{"compound": "BaSrTi₂O₆", "space_group": "R3m", "system": "-1.6% (0001) biaxial strain", "method": "DFT (PBE)", "lattice parameter along the a axis [Å]": 5.574, "cell parameter along the c axis [Å]": 14.05, "density [g cm⁻³]": 5.491, "mean NN distance [Å]": 2.057, "shortest Ti–X distance (X in the first shell) [Å]": 1.886, "longest Ti bond length in the first coordination shell [Å]": 1.888}
{"compound": "Si₆C₄SnGe", "space_group": "P1", "method": "PET-OMat-S (machine-learned potential)", "arithmetic mean of the Voigt and Reuss shear moduli [GPa]": 82.69, "Hill Young's modulus E_H [GPa]": 205.5, "Poisson's ratio (Voigt–Reuss–Hill average)": 0.243, "longitudinal wave speed c_L in a polycrystal [km/s]": 7.732, "aggregate shear-wave velocity V_S [km/s]": 4.508, "Debye temperature derived from elastic moduli [K]": 619.6}
{"compound": "ordered InP₀.₅Sb₀.₅", "space_group": "R3m", "system": "[1-100], [11-20] shear strain component = +1.5%", "method": "DFT (PBEsol)", "E(ε) − E(0) [meV per atom]": 0.389, "shear stress σ_s [GPa]": 0.335}
{"compound": "fluorite-type SiO₂", "method": "PBE0@PBE", "computed energy band gap [eV]": 4.37, "lab value": "SiO2 (phase not stated): band gap 9.0 eV (indirect)"}
{"compound": "NiAs-type AlP", "space_group": "P6₃/mmc", "system": "P = 2 GPa, initial structure type NiAs", "method": "rev-vdW-DF2", "cell volume per atom [A^3/atom]": 15.9}
{"compound": "KLiTa₂O₆", "space_group": "R3", "system": "+1.5% (0001) biaxial strain", "method": "SevenNet-l3i5 (machine-learned potential)", "E(ε) − E(0) [meV per atom]": 4.168, "avg. in-plane stress (+ = tension) [GPa]": 3.761}
{"compound": "CsRbGa₂BrCl₅", "space_group": "Imm2", "method": "DFT-LDA", "ΔH_f [eV per atom]": -1.56}
{"compound": "VSi₅C₆", "space_group": "P-4m2", "system": "under 7.5 GPa pressure", "method": "PW91", "computed energy band gap [eV]": 0.00}
{"compound": "Ge₃Ta₅C₅Sn₃", "space_group": "P3m1", "system": "under 2 GPa pressure", "method": "DFT-LDA", "computed energy band gap [eV]": 0.00}
{"compound": "ZrTa2NbN4", "space_group": "Cmmm", "system": "at 1.5 GPa", "method": "r2SCAN meta-GGA", "computed energy band gap [eV]": 0.00}
{"compound": "HfSiO₄", "space_group": "F-43m", "method": "HSE06@PBE", "computed energy band gap [eV]": 6.41, "lab value": "HfSiO4 (amorphous): band gap 6.0 eV"}
{"compound": "Mo4S5Se3", "space_group": "Pm", "system": "Pm order with 25% unlike pairs", "method": "SevenNet-l3i5+D3(BJ) (machine-learned potential)", "cell volume per atom [A^3/atom]": 18.4}